According to r²SCAN with HSE06 band edges, Pm on La's site in LaBiO4 in C2/c (in equilibrium with the phases into which the crystal would decompose) has a formation energy ΔE_f with the Fermi level at the center of the bandgap of 0.12 eV.
According to r²SCAN + SOC, Y2Co3 in No. 71 has an orbital magnetic moment of yttrium with spins along c of -0.009 μB and a m_orb(Y) for M ∥ a of -0.003 μB.
At the r²SCAN level, Ta6Nb2Au in No. 12 shows a magnitude of the Au quadrupole coupling constant of 52.1 MHz and a highest-frequency Au NQR line of 26.0 MHz.
At the G0W0@PBE level, NaBa2Cu3S5 in No. 12 (at the r²SCAN equilibrium geometry) shows a theoretical energy gap of 2.00 eV.
At the r²SCAN level, La2IrZn in No. 11 shows an electric field gradient V_zz at Ir of 21.2 ×10²¹ V/m², an asymmetry parameter of the electric field gradient at Ir of 0.04, a magnitude of the Ir quadrupole coupling constant of 417 MHz and a highest-frequency Ir NQR line of 209 MHz.
According to HSE06, a vacant zinc site in BeZnSn2As4 in No. 82 has a double donor level (2+/+) above E_v of 0.08 eV and a double donor level (2+/+) below E_c of 1.07 eV.
According to r²SCAN, the 197Au Mössbauer spectrum of Pd5AuP in No. 123 has a quadrupole splitting ΔE_Q of Au of 0.73 mm/s, an electric field gradient V_zz at Au of 6.86 ×10²¹ V/m² and an asymmetry parameter of the electric field gradient at Au of 0.00.
At the r²SCAN+U level, FeAlIrO6 in No. 163 shows an electric field gradient V_zz at Ir of 6.26 ×10²¹ V/m², an asymmetry parameter of the electric field gradient at Ir of 0.00, a magnitude of the Ir quadrupole coupling constant of 124 MHz and a highest-frequency Ir NQR line of 61.8 MHz.
At the r²SCAN + SOC level, MoNiPt6 in No. 12 shows an anisotropy constant K of 1.04 MJ/m³ and a magneto-crystalline anisotropy energy E_MCA of 0.77 meV per magnetic atom.
According to r²SCAN, Hf5Fe4Ru in P4/mmm has a width of the magnon spectrum of 351 meV and a fastest spin-wave speed of 66 km s⁻¹.
At the r²SCAN level, V2O3 in C2/c shows a Weiss temperature θ_W of -92 K and a minimum spin-wave velocity of 17 km s⁻¹. As measured, V2O3 (R-3c) has a Curie-Weiss temperature of -600 K (fit above the metal-insulator transition).
At the r²SCAN + SOC level, NbCoAu in No. 63 shows a Nb orbital moment for magnetization along [0 0.07 1] of -0.001 μB, a Co orbital moment for magnetization along [0 0.07 1] of 0.056 μB, a Nb orbital moment for magnetization along [0 −0.89 1] of -0.002 μB and a Co orbital moment for magnetization along [0 −0.89 1] of 0.055 μB.
At the HSE06 + SOC level, holes in AsTeSe3 in No. 11 shows a S at carrier concentration 1e+18 cm⁻³ and T = 600 K of 5 μV K⁻¹ and a S at carrier concentration 1e+20 cm⁻³ and T = 600 K of 4 μV K⁻¹.
At the r²SCAN with HSE06 band edges level, interstitial H in Zn2OS in I-42d (in the growth that favours it most) shows an E_form at the VBM (q = 0) of 2.04 eV.
At the r²SCAN level, TiNb4Mn5 in No. 123 shows a distance to the convex hull of 56 meV/atom.
At the r²SCAN + SOC level, Mn2Pd9Bi in No. 123 shows an orbital magnetic moment of manganese with spins along c of 0.013 μB and a m_orb(Mn) for M ∥ a of 0.016 μB.
At the r²SCAN + SOC level, MnNiSi in No. 189 shows an anisotropy constant K of -0.13 MJ/m³ and a magneto-crystalline anisotropy energy E_MCA of -0.029 meV per magnetic atom.
At the r²SCAN level, LaPt2Al9 in No. 141 shows an electric field gradient V_zz at Pt of 9.13 ×10²¹ V/m² and an asymmetry parameter of the electric field gradient at Pt of 0.23.
According to r²SCAN with HSE06 band edges, Hf on Y's site in orthorhombic YF3 in Pnma has a triple acceptor level (2−/3−) above E_v of 9.88 eV.
At the r²SCAN+U+rVV10 level, V2Te2O7F2 in No. 2 (at T = 300 K) shows a median lifetime of phonons carrying heat along the best-conducting direction of 5.8 ps.
According to r²SCAN, a neutral vacant niobium site in Nb3Au2 in No. 139 (Wyckoff position 4e at (0, 0, 0.4), Nb-rich limit) (remark: ends as Au on Nb's site beside a vacancy of Au) has a change in total magnetization of 0.0 μB.
At the r²SCAN+rVV10 level, C6H4Br5Mo2S4 in R-3 shows a ΔH_f of -0.15 eV atom⁻¹.
According to r²SCAN+rVV10, RuVSe4 in No. 1 has a ΔH_f of -0.66 eV atom⁻¹.
According to r²SCAN+rVV10, ordered Mg0.5Hg0.5Te in No. 115 has a square root of the per-axis mean-square displacement (MSD) of Mg at 298 K of 0.153 Å, a square root of the per-axis mean-square displacement (MSD) of Hg at 298 K of 0.192 Å and a square root of the per-axis mean-square displacement (MSD) of Te at 298 K of 0.144 Å.
According to r²SCAN, the 193Ir Mössbauer spectrum of V14MoIr in No. 123 has a quadrupole splitting ΔE_Q of Ir of -0.07 mm/s.
At the r²SCAN + SOC level, Sr2NiRh3 in R-3m shows a Ni orbital moment for magnetization along [110] of 0.038 μB, a Rh orbital moment for magnetization along [110] of 0.023 μB, a Ni orbital moment for magnetization along [−1 1 −0.20] of 0.044 μB and a Rh orbital moment for magnetization along [−1 1 −0.20] of 0.023 μB.
According to r²SCAN + SOC, Bi3AsSe3 in P21/m (remark: The undoped crystal's own electrons and holes change the coefficient by 10 μV/K or more up to 10¹⁹ per cm³ at 300 K, up to 10²⁰ at 600 K and up to 10²⁰ at 900 K, and the second set's often at heavier doping and lower temperature too. Those values, of which some even have their sign reversed, hang on the gap, and on giving electrons and holes the same relaxation time. r2SCAN usually makes a gap too narrow. HSE06 gives these bands a gap of 0.04 eV) has an intrinsic Seebeck coefficient at 300 K with DOS scattering of 27 μV K⁻¹.
According to r²SCAN, TaN on AlGaAs2(001) has a specific interfacial energy of 0.26 J/m^2.
According to r²SCAN, Li7IrO6 in No. 146 has an electric field gradient V_zz at Ir of 25.6 ×10²¹ V/m², an asymmetry parameter of the electric field gradient at Ir of 0.20, a magnitude of the Ir quadrupole coupling constant of 505 MHz and a highest-frequency Ir NQR line of 254 MHz.
At the r²SCAN level, Pt2AgAu in R-3m shows an electric field gradient V_zz at Pt of -6.15 ×10²¹ V/m², an asymmetry parameter of the electric field gradient at Pt of 0.00, an electric field gradient V_zz at Au of -2.09 ×10²¹ V/m² and an asymmetry parameter of the electric field gradient at Au of 0.00.
According to r²SCAN + SOC, Mo2Pt9Cu in P4/mmm has an orbital magnetic moment of molybdenum with spins along c of 0.024 μB and a m_orb(Mo) for M ∥ a of 0.019 μB.
At the r²SCAN shifted to the HSE06 gap level, Ag5CuF8 in No. 82 shows a direct-transition absorption coefficient α(589 nm) of 52 per μm.